Calculated properties

At the r2SCAN level, an O atom (bonded to 2 Ga and 1 Zn; 3.74 Å from the defect) at interstitial H (charge -1; as a hydroxyl; nearest metals Zn at 2.3 Å, Zn at 2.4 Å, Ga at 2.6 Å, In at 2.6 Å and In at 3.0 Å) in amorphous InGaZnO_x (In/Ga/Zn molar ratio 1/3/2) (remark: such values missed their lab check; a learned potential made the glass; metals trap two of the electrons, and in HSE06 such forms are almost never as stable as charge +1) shows an oxygen-17 quadrupolar coupling C_Q of 5.47 MHz and a quadrupole asymmetry parameter η of 0.18.
According to r2SCAN, an O atom (neighbours Ga at 1.82 Å (which has 4 O), Ga at 1.89 Å (4 O), In at 2.12 Å (6 O); 2.58 Å from the defect) at interstitial H (charge -1; as H on metal; nearest metals Ga at 1.7 Å, Zn at 1.7 Å, Zn at 2.7 Å, Ga at 3.3 Å and Ga at 3.3 Å) in amorphous form of InGaZnO₄ (remark: such values missed their lab check; a learned potential made the glass; usually not the lowest form at this charge; includes a lasting rearrangement of the glass) has an oxygen-17 quadrupolar coupling C_Q of 5.12 MHz and a quadrupole asymmetry parameter η of 0.75.
At the HSE06 on r2SCAN geometries level, an O atom (bonded to 1 Ga and 3 Zn; 2.96 Å from the defect) at an O vacancy holding one H (charge +1; as H on metal; the missing O was bonded to 2 Ga and 2 Zn; nearest metals Ga at 1.8 Å, Ga at 1.9 Å, Zn at 2.5 Å, Zn at 2.7 Å and Zn at 3.3 Å) in amorphous InGaZnO_x (In/Ga/Zn molar ratio 1/1/4) (remark: such values missed their lab check; a learned potential made the glass; includes a lasting rearrangement of the glass) shows an oxygen-17 quadrupolar coupling C_Q of -3.06 MHz.
At the LAK on r2SCAN geometries level, an O atom (bonded to 1 Ga and 3 Zn; 3.02 Å from the defect) at interstitial H (charge +1; as a hydroxyl; nearest metals Zn at 2.4 Å, Ga at 2.4 Å, Zn at 2.5 Å, Zn at 2.7 Å and Ga at 2.9 Å) in amorphous Ga-Zn-O with Ga:Zn = 1:2 (remark: such values missed their lab check; a learned potential made the glass; the sign means little, as η is near 1) shows an oxygen-17 quadrupolar coupling C_Q of 2.35 MHz.